Simulation summary

Crystal  System  Functional  Remark  Result
clean GaN(000-1) surface with gallium adatoms in a (2×2) arrangement  neutral Mg atom on Ga's site, 1.05 nm² cell  r²SCAN+rVV10  the polar slab has an unscreened field  Bader charge of the Mg atom (in an adatom's place) 1.67 e; Bader charge of the Mg atom (in the second atomic layer) 1.72 e; Bader charge of the Mg atom (in the fourth atomic layer) 1.69 e; Bader charge of the Mg atom (in the sixth atomic layer) 1.70 e
(10-14)-oriented MgCl2 surface  top Mg atom (originally bonded to 5 Cl) carrying 1 CO, 1.56 nm² cell  r²SCAN+rVV10  -  atomic charge of Mg from Bader analysis 1.74 e; sum of the Bader charges of the ligands -0.02 e; outward relaxation of the Mg atom 0.15 Å; length of the shortest bond between Mg and a surface atom 2.41 Å; number of bonds still linking the Mg atom to the surface 5